Calculated properties

compound & space group & case & functional & remark & result \\
\hline
Al2Se3 & Cc, monoclinic & neutral selenium vacancy (VSe) (site 2 of 3), 30-atom simulation cell, Al-rich chemical potentials & PBE+D3(BJ) & doubtful: it includes the strain energy of another functional's geometry & defect formation enthalpy ΔHf 2.12 eV \\
AlBN2 & R3m, rhombohedral & neutral nitrogen vacancy (VN) (next to 1 B), 28-atom simulation cell, with respect to the elemental phases & r2SCAN & doubtful & defect formation enthalpy ΔHf 4.91 eV \\
WC-type MoP & - & (11-20) surface plane, t_film = 8.0 Å & LDA & - & N(E) within ~0.2 eV of EF 0.936 states/eV per atom \\
LaRhGe3 & I4mm, tetragonal & (100) surface plane, t_film = 6.6 Å & r2SCAN & - & mean distance to the closest neighbouring atom 2.583 Å; geometric slab thickness excluding atomic radii 4.624 Å; smallest interatomic separation 2.361 Å \\
BaNCSCl & P21/m, monoclinic & (010) surface plane, t_film = 11.4 Å & optB86b-vdW & doubtful: it includes the strain energy of another functional's geometry & surface energy γ 0.44 J m-2 \\
Pd2GeSi & Pmn21 & - & PBEsol & - & cell volume per atom 15.2 Å³/atom \\
MgSnN2 & R3m, rhombohedral & (11-20) surface plane, t_film = 10.1 Å & LDA & - & VBM depth below vacuum 5.20 eV \\
Au3AgIn & P3m1, trigonal & (11-20) surface plane, t_film = 4.6 Å & PBE & - & N(E) within ~0.2 eV of EF 0.284 states/eV per atom \\
WMoGe2Si2 & Cmmm, orthorhombic & (100) surface plane, t_film = 7.0 Å & r2SCAN & - & WF 4.34 eV \\
LuCuS2 & P3m1, trigonal & (11-20) surface plane, t_film = 3.8 Å & PBE & - & CBM depth below vacuum 2.86 eV \\
ordered In0.5Sc0.5N & Cm, monoclinic & (010) surface plane, t_film = 8.9 Å & PBEsol & - & CBM depth below vacuum 3.28 eV \\
HfO2 & Pca21, orthorhombic & (100) surface plane, t_film = 10.4 Å & MACE-MPA-0 (machine-learned potential) & doubtful: the cells may differ in a second way, such as a distortion that only some of them made, so their differences needn't come from the stated change & surface energy γ 1.05 J m-2 \\